formula & space group & method & valence spin splitting [meV] & valence spin splitting coefficient α [eV Å] & conduction spin splitting [meV] & conduction spin splitting coefficient α [eV Å] \\
\hline
ThGeI$_6$ & P$\bar{3}$1m & r²SCAN+SOC & 0.00 & 0.00 & 0.00 & 0.00 \\